Simulation summary

B19 IrW (Pmma) was studied in DFT-PBEsol, where its ΔEf equals -0.31 eV/atom. Within DFT (LDA), a sheet of SrH2S2 (two layers, turned 180°, H over H) is found to have a valence band maximum below the vacuum level of 5.30 eV. Within DFT-HSE06, BiHgSrNa (F4̄3m) is found to have a me* of 0.17 m_e. Pd₃Pt₄Fe (I4/mmm) was studied in SOGGA, where its ΔEf equals -0.11 eV/atom.